Calculated properties

Cmc21 MoP2(021) on C2/c ZnSiO3(110) by r²SCAN+rVV10 -> shortest interfacial contact distance 1.62 Å, interface dipole (ID) -1.52 eV
rhombohedral CaSnF6(01-12) with an orthorhombic ScGe(001) overlayer by r²SCAN+rVV10 with HSE06 band edges (remark: this method failed a lab check: a barrier's change between two metals on one substrate) -> electron barrier height 0.52 eV, hole barrier height 7.45 eV